{"compound": "NbTaS3Se", "space_group": "P3m1", "method": "rVV10", "lowest optical phonon at the zone centre (negative if imaginary) [cm⁻¹]": 27.70}
{"compound": "AlGaO2Cl2", "space_group": "Pmm2", "method": "rVV10", "lowest optical phonon at the zone centre (negative if imaginary) [cm⁻¹]": 109.0}
{"compound": "wurtzite CdS", "space_group": "P63mc", "system": "+0.75% shear deformation between [0001] and [1-100]", "method": "PET-OMat-S+D3(BJ) (machine-learned potential)", "lowest optical phonon at the zone centre (negative if imaginary) [cm⁻¹]": 40.35, "mean lattice thermal conductivity at 300 K [W/(m K)]": 11.74, "lattice thermal conductivity across the c axis at 300 K [W/(m K)]": 11.07, "lattice thermal conductivity along the c axis at 300 K [W/(m K)]": 13.09, "mean lattice thermal conductivity at 300 K with a single isotope of each element [W/(m K)]": 12.32, "experimental value": "unstrained CdS (P63mc): thermal conductivity = 15.9 W/(m K) (287 K), thermal conductivity = 20 W/(m K) (along c, 300 K); unstrained CdS (greenockite, P63mc): thermal conductivity = 14 W/(m K) (in the basal plane)"}
{"compound": "LaAuGa2", "space_group": "R-3m", "method": "PET-OMAD-S (machine-learned potential)", "lowest optical phonon at the zone centre (negative if imaginary) [cm⁻¹]": 15.92}
{"compound": "Sr2CdBi2", "space_group": "Cmc21", "method": "PET-OMat-S (machine-learned potential)", "lowest optical phonon at the zone centre (negative if imaginary) [cm⁻¹]": 40.45}
{"compound": "Mg2As2S4BrCl", "space_group": "Cm", "method": "DFT (r2SCAN)", "lowest optical phonon at the zone centre (negative if imaginary) [cm⁻¹]": 55.16, "mean electronic relative permittivity": 6.013, "long-wavelength refractive index (mean over directions)": 2.452}
{"compound": "ScZn2SbO6", "space_group": "R3", "system": "uniaxially strained by +3.6% along [0001], zero transverse strain", "method": "DFT (r2SCAN)", "lowest optical phonon at the zone centre (negative if imaginary) [cm⁻¹]": 72.77, "mean electronic relative permittivity": 4.272, "long-wavelength refractive index (mean over directions)": 2.067, "birefringence (extraordinary less ordinary index)": -0.006}
{"compound": "CsLaS2", "space_group": "R-3m", "method": "DFT (r2SCAN)", "lowest optical phonon at the zone centre (negative if imaginary) [cm⁻¹]": 54.92}
{"compound": "MgAg2SiSe4", "space_group": "I-42m", "system": "uniaxially strained by +3% along [001], zero transverse strain", "method": "DFT-PBEsol", "lowest optical phonon at the zone centre (negative if imaginary) [cm⁻¹]": 39.49}
{"compound": "CdMg4O5", "space_group": "I-4m2", "system": "+4.5% shear strain between [001] and [100]", "method": "DFT (r2SCAN)", "lowest optical phonon at the zone centre (negative if imaginary) [cm⁻¹]": 78.91, "mean electronic relative permittivity": 3.253, "long-wavelength refractive index (mean over directions)": 1.804}
{"compound": "Ca2Cu3Si", "space_group": "R-3m", "method": "HISS", "lowest optical phonon at the zone centre (negative if imaginary) [cm⁻¹]": 94.85}
{"compound": "Li2ZnSiS2Te2", "space_group": "C2", "method": "PET-OMat-S (machine-learned potential)", "lowest optical phonon at the zone centre (negative if imaginary) [cm⁻¹]": 63.81}
{"compound": "CaCu2Al", "space_group": "P63/mmc", "method": "hybrid DFT (HSE06)", "lowest optical phonon at the zone centre (negative if imaginary) [cm⁻¹]": 53.57}
{"compound": "HgF2", "space_group": "Pnma", "system": "+3% uniaxial deformation along [100]", "method": "PET-OMAD-S+D3(BJ) (machine-learned potential)", "lowest optical phonon at the zone centre (negative if imaginary) [cm⁻¹]": 32.42}
{"compound": "BaAg2O2", "space_group": "I41/amd", "method": "DFT (r2SCAN)", "lowest optical phonon at the zone centre (negative if imaginary) [cm⁻¹]": 33.71, "mean lattice thermal conductivity at 300 K [W/(m K)]": 1.458, "lattice thermal conductivity across the c axis at 300 K [W/(m K)]": 1.464, "lattice thermal conductivity along the c axis at 300 K [W/(m K)]": 1.445, "mean lattice thermal conductivity at 300 K with a single isotope of each element [W/(m K)]": 1.460}
{"compound": "SnCl3", "space_group": "C2/m", "method": "PBEsol+D3", "lowest optical phonon at the zone centre (negative if imaginary) [cm⁻¹]": 47.30}
{"compound": "TiNbMoGa", "space_group": "P4mm", "method": "PET-OMat-S (machine-learned potential)", "lowest optical phonon at the zone centre (negative if imaginary) [cm⁻¹]": 149.7}
{"compound": "SrTiPt2Ga", "space_group": "I-4m2", "system": "-0.5% equibiaxial strain in (001)", "method": "PET-OMAD-S (machine-learned potential)", "lowest optical phonon at the zone centre (negative if imaginary) [cm⁻¹]": 93.91}
{"compound": "ScGa4AlSb6", "space_group": "P3m1", "method": "DFT (r2SCAN)", "lowest optical phonon at the zone centre (negative if imaginary) [cm⁻¹]": 18.00}
{"compound": "MgSe2", "space_group": "R-3m", "method": "hybrid DFT (HSE06)", "lowest optical phonon at the zone centre (negative if imaginary) [cm⁻¹]": 99.38}
{"compound": "Ti5Al", "space_group": "Cmmm", "method": "hybrid DFT (HSE06)", "lowest optical phonon at the zone centre (negative if imaginary) [cm⁻¹]": 153.8}
{"compound": "AgCuTlInSe4", "space_group": "I-4", "method": "DFT-PBEsol", "lowest optical phonon at the zone centre (negative if imaginary) [cm⁻¹]": 36.22}
{"compound": "CaPd2Sn", "space_group": "R-3m", "system": "+3% uniaxial strain along [1-100]", "method": "DFT-PBEsol", "lowest optical phonon at the zone centre (negative if imaginary) [cm⁻¹]": 72.50}
{"compound": "Sc5Nb2O12", "space_group": "C2/m", "system": "-1.5% biaxial strain in the (100) plane, other dimensions held", "method": "PET-MAD-S 1.6 (machine-learned potential)", "lowest optical phonon at the zone centre (negative if imaginary) [cm⁻¹]": 106.1}